DFT results

Q: What does r2SCAN meta-GGA give for a neutral Ge vacancy defect (site 3 of 4) in C2Ge4Si5Sn [P3m1, trigonal] (supercell of 36 atoms)?
A: The mean radial shift ⟨Δr⟩ of the defect's first neighbours (negative if inward) is -0.525 Å and the maximum atomic displacement in the host lattice is 0.536 Å.

Q: What does r2SCAN meta-GGA give for a neutral K vacancy in RbKCaH4 [I4mm] (35-atom cell)?
A: The mean radial shift ⟨Δr⟩ of the defect's first neighbours (negative if inward) is 0.248 Å and the maximum atomic displacement in the host lattice is 0.363 Å.

Task: estimate the r2SCAN meta-GGA result for neutral Y on the Ag site in AgPd5Y2 [I4/mmm, tetragonal] (supercell of 32 atoms).
Answer: mean radial shift ⟨Δr⟩ of the defect's first neighbours (negative if inward) 0.057 Å and maximum atomic displacement in the host lattice 0.150 Å

Q: What does r2SCAN meta-GGA give for a neutral Au vacancy (site 3 of 6) in SrAu10Zn2 [P-1] (26-atom cell)?
A: The mean radial shift ⟨Δr⟩ of the defect's first neighbours (negative if inward) is -0.077 Å and the maximum atomic displacement in the host lattice is 0.328 Å.

Q: What does r2SCAN meta-GGA give for a neutral Ni vacancy defect in Mo3NiRu2 [P-6m2, hexagonal] (supercell of 54 atoms)?
A: The mean radial shift ⟨Δr⟩ of the defect's first neighbours (negative if inward) is -0.011 Å and the maximum atomic displacement in the host lattice is 0.076 Å.

Task: estimate the r2SCAN meta-GGA result for a neutral Co vacancy defect (site 1 of 2) in Co6IrNi [P-6m2, hexagonal] (supercell of 24 atoms).
Answer: mean radial shift ⟨Δr⟩ of the defect's first neighbours (negative if inward) -0.022 Å and maximum atomic displacement in the host lattice 0.124 Å

Task: estimate the r2SCAN meta-GGA result for a neutral W vacancy defect (site 1 of 2) in N5Ti2W3 [P-6m2, hexagonal] (supercell of 40 atoms).
Answer: mean radial shift ⟨Δr⟩ of the defect's first neighbours (negative if inward) 0.093 Å and maximum atomic displacement in the host lattice 0.272 Å

Q: What does r2SCAN meta-GGA give for a neutral Ga-on-Al antisite (next to 3 As and 1 P) in Ga5Al3P3As5 [P3m1] (48-atom cell)?
A: The mean radial shift ⟨Δr⟩ of the defect's first neighbours (negative if inward) is -0.001 Å and the maximum atomic displacement in the host lattice is 0.003 Å.

Q: What does r2SCAN meta-GGA give for a neutral Nb vacancy defect (site 1 of 3) in Hf2N6Nb3Ta [P3m1, trigonal] (supercell of 48 atoms)?
A: The mean radial shift ⟨Δr⟩ of the defect's first neighbours (negative if inward) is 0.061 Å and the maximum atomic displacement in the host lattice is 0.101 Å.

Q: What does DFT (PBEsol) give for neutral Si on the Co site (next to 4 Co and 4 Si) in Co3Si [Fm-3m, cubic] (supercell of 32 atoms)?
A: The mean radial shift ⟨Δr⟩ of the defect's first neighbours (negative if inward) is -0.059 Å and the maximum atomic displacement in the host lattice is 0.199 Å.

Task: estimate the r2SCAN meta-GGA result for a neutral La vacancy defect in Al2LaPt3 [Cmcm, orthorhombic] (supercell of 24 atoms).
Answer: mean radial shift ⟨Δr⟩ of the defect's first neighbours (negative if inward) -0.251 Å and maximum atomic displacement in the host lattice 0.330 Å

Task: estimate the r2SCAN meta-GGA result for a neutral O vacancy defect (site 1 of 5) in NbO12Ti5 [C2/m, monoclinic] (supercell of 36 atoms).
Answer: mean radial shift ⟨Δr⟩ of the defect's first neighbours (negative if inward) 0.367 Å and maximum atomic displacement in the host lattice 0.420 Å

Q: What does r2SCAN meta-GGA give for a neutral Ge vacancy defect (6-fold site) in Ge7Nb10 [P-31m, trigonal] (supercell of 34 atoms)?
A: The mean radial shift ⟨Δr⟩ of the defect's first neighbours (negative if inward) is -0.168 Å and the maximum atomic displacement in the host lattice is 0.171 Å.

Q: What does r2SCAN meta-GGA give for a neutral Al-on-As antisite (next to 1 Al and 3 Ga) in Ga5Al2As3Sb4 [Imm2] (28-atom cell)?
A: The mean radial shift ⟨Δr⟩ of the defect's first neighbours (negative if inward) is 0.021 Å and the maximum atomic displacement in the host lattice is 0.138 Å.

Q: What does r2SCAN meta-GGA give for neutral Ca on the Sb site in Ca2MnO6Sb [C2/m, monoclinic] (supercell of 40 atoms) (remark: not the ground state)?
A: The mean radial shift ⟨Δr⟩ of the defect's first neighbours (negative if inward) is 0.246 Å and the maximum atomic displacement in the host lattice is 0.473 Å.

Task: estimate the r2SCAN meta-GGA result for a neutral Ir vacancy defect in CuIrO5Sr [C2/c, monoclinic] (supercell of 32 atoms) (remark: doubtful: the cell, or its vacuum, may be too small for this result).
Answer: mean radial shift ⟨Δr⟩ of the defect's first neighbours (negative if inward) 0.394 Å and maximum atomic displacement in the host lattice 0.924 Å